Simulation summary

Within SevenNet-l3i5 (machine-learned potential), Ni4GeSi3 (No. 6) (+2.4% biaxial strain in the (010) plane) is found to have a mean atomic volume of 12.6 A^3/atom. Within optB86b-vdW, HfTa3Si2Ge2 (Pm) is found to have a mean atomic volume of 16.4 A^3/atom. Within PBE, ScAlN2 (No. 156) is found to have a mean atomic volume of 12.5 A^3/atom. NiCoO2 (R-3m) was studied in PBE, where its mean atomic volume equals 9.7 A^3/atom. HfPbSi2O8 (No. 44) (at 5 GPa) was studied in PET-OMat-S (machine-learned potential), where its mean atomic volume equals 10.5 A^3/atom. Within MACE-MPA-0 (machine-learned potential), YInN2 (No. 166) is found to have a mean atomic volume of 13.9 A^3/atom. Within PBE, GeSi2O6 (No. 21) is found to have a mean atomic volume of 14.9 A^3/atom. YTiZr2 (No. 156) was studied in PET-OMAD-S (machine-learned potential), where its mean atomic volume equals 22.7 A^3/atom. Within PBEsol, AgCuIn4 (No. 97) is found to have a mean atomic volume of 20.4 A^3/atom. Within WC, yttrium scandate (YScO3) (No. 167) is found to have a mean atomic volume of 12.3 A^3/atom. NaZnCO3F (No. 187) (at 2 GPa) was studied in vdW-DF-cx, where its mean atomic volume equals 11.1 A^3/atom. Cd2Hg2STe3 (No. 6) (-2.4% biaxial strain in the (100) plane) was studied in Stillinger-Weber (force field), where its mean atomic volume equals 30.7 A^3/atom.